Computed values

stillwellite (CeSiBO5) (P3_1, no. 144); r2SCAN+U; mean atoms-in-molecules (AIM) basin volume for Ce 17.3 Å³; mean atoms-in-molecules (AIM) basin volume for Si 2.8 Å³; mean atoms-in-molecules (AIM) basin volume for B 1.1 Å³; mean atoms-in-molecules (AIM) basin volume for O 13.9 Å³